Calculated properties

AgSn4 [P4/nbm], (101) surface, 6.6 Å film by r²SCAN -> mean distance to the nearest neighbour 2.825 Å, distance between the film's outermost nuclei 4.750 Å, shortest distance between two atoms 2.747 Å